Computed values

When interstitial Cl in Mo5Si3 (I4/mcm) is calculated with GGA-PBEsol (remark: not checked against measurements; a host atom left its site as it relaxed), the formation energy relative to that of Cl's most stable site (extreme Mo-rich limit, where a native defect costs no energy) is 3.49 eV, the formation energy relative to that of Cl's most stable site (extreme Si-rich limit, where a native defect costs no energy) is 3.35 eV and the formation energy relative to that of Cl's most stable site (chemical potentials midway between their two extremes) is 2.84 eV.